Simulation summary

PBE run on GeSe2 (space group Fdd2), (100) surface plane, 12.8 Å film finished: CBM depth below vacuum = 4.25 eV
WC run on HgCdSTe (space group P3m1), (11-20) surface plane, 6.5 Å film finished: CBM depth below vacuum = 3.65 eV
r2SCAN run on TiSiO4 (space group Cmmm), (100) surface plane, 12.6 Å film finished: CBM depth below vacuum = 6.25 eV
WC run on SiSn (space group Ama2), (100) surface, 6.3 Å film, hydrogen-capped finished: CBM depth below vacuum = 3.31 eV
r2SCAN run on LuScNi2Sb2 (space group R3m), (11-20) surface plane, 8.6 Å film finished: CBM depth below vacuum = 3.62 eV
WC run on BeGeAs2 (space group R3m), (11-20) surface plane, 3.8 Å film finished: CBM depth below vacuum = 4.36 eV
HSE06 run on ZrTiO4, film with its surfaces parallel to the (100) planes, about 8 Å thick, with Se for the outermost O finished: CBM depth below vacuum = 3.96 eV
r2SCAN run on WZ GaAs, (11-20) surface plane, 6.1 Å film finished: CBM depth below vacuum = 4.43 eV; vs measured: GaAs (F-43m): electron affinity = 4.07 eV (300 K)
r2SCAN run on BaNa2S2 (space group P-3m1), (11-20) surface, 6.8 Å film finished: CBM depth below vacuum = 1.84 eV
HSE06@PBE run on Zn3SiGe2Cl18, 2D sheet finished: CBM depth below vacuum = 4.91 eV
PBE+D3 run on GeSSe (space group P2/m), sheet, 1 layer finished: CBM depth below vacuum = 5.52 eV
HSE06@PBE run on MgTe, film with its surfaces parallel to the (10-10) planes, about 12 Å thick, with Se for the outermost Te finished: CBM depth below vacuum = 3.19 eV
r2SCAN run on Sc2InN3 (space group P-3m1), (10-10) surface plane, 11.2 Å film finished: CBM depth below vacuum = 3.27 eV
LDA run on CdSe, film with its surfaces parallel to the (110) planes, about 8 Å thick, with S for the outermost Se finished: CBM depth below vacuum = 5.21 eV
r2SCAN run on ZnS (space group P42/mnm), (001) surface plane, 7.6 Å film finished: CBM depth below vacuum = 3.28 eV; vs measured: ZnS (phase not stated): electron affinity = 3.8 eV
PBEsol run on CdHgZnTe3 (space group Imm2), (100) surface plane, 6.7 Å film finished: CBM depth below vacuum = 3.91 eV
PBE run on 2H-WSSe, 2D sheet, 4 layers (remark: doubtful) finished: CBM depth below vacuum = 5.61 eV
HSE06@PBE run on In3GaS4 (space group Cm), 2D sheet, 1 layer (remark: doubtful) finished: CBM depth below vacuum = 4.30 eV
WC run on tetragonal LaVO4 (space group I41/amd), (100) surface, 3.8 Å film finished: CBM depth below vacuum = 3.27 eV
PBE run on erlichmanite (OsS2), (001) surface plane, 8.5 Å film finished: CBM depth below vacuum = 4.38 eV
LDA run on MoO3-II (space group P21/m), sheet, 1 layer finished: CBM depth below vacuum = 7.24 eV; vs measured: MoO3 (Pnma): electron affinity = 6.4 eV
PBE run on PtSe2, 2D sheet (remark: doubtful: the k-points may have missed a band edge, or a crossing of bands) finished: CBM depth below vacuum = 4.30 eV
LDA run on SnSiO4 (space group Cmmm), (010) surface plane, 6.5 Å film finished: CBM depth below vacuum = 6.29 eV
PBE run on TiSn3S7Se, point defect Va_Sn⁰ (next to 5 S and 1 Se) in a sheet, 36-atom cell (remark: doubtful) finished: CBM depth below vacuum = 5.50 eV